First-principles data

When substitutional zinc on the aluminum site in double perovskite Sr2AlNbO6 (site fraction 1/4) is calculated with AM05 (remark: doubtful: it includes the strain energy of another functional's geometry), the substitution energy is 6.21 eV.